Simulation summary

r2SCAN ΔSCF run on 4H-silicon carbide (P6_3mc), Si-Ti pair (Si_C–Ti_Si), 4H polytype, charge 0, on the C site with 4 Si at 1.89 Å and the Si site with 4 C at 1.88 to 1.89 Å, atom: Ti with 4 C at 1.99 to 2.33 Å and 4 Si at 2.35 to 2.64 Å, part of the defect (remark: such values missed their lab check, which had only other elements) finished: Ti 2p binding energy minus that of titanium substituting for silicon in charge state 0 = -0.89 eV, initial-state component of the Ti 2p XPS chemical shift, referenced to titanium substituting for silicon in the 0 charge state = -0.77 eV, final-state contribution to the Ti 2p core-level shift relative to Ti on the Si site in charge state 0 = -0.12 eV
r2SCAN ΔSCF run on rutile titanium dioxide (P4_2/mnm), Tc atom occupying a Ti lattice site, charge +3, atom: Ti with 6 O at 1.83 to 2.14 Å, 3.6 Å from the defect (remark: such values missed their lab check, which had only other elements) finished: Ti 2p BE shift vs. pristine crystal = -0.12 eV, Ti 2p BE shift due to initial-state effects, relative to the perfect lattice = -0.18 eV, final-state term of the Ti 2p CLS (referenced to the defect-free bulk) = 0.06 eV